First-principles data

Cs₃SbS₃ (space group P2₁3); r²SCAN+rVV10; average volume per atom 38.1 Å³ per atom
Mg₂VH₆ (space group P4₂/mnm); r2SCAN; E_f -0.24 eV per atom
KNbSe₃ (space group Pna2₁); r2SCAN; net magnetization 0.00 μB per atom
rhombohedral Gd₂Co₁₇; r2SCAN; theoretical band gap Eg 0.00 eV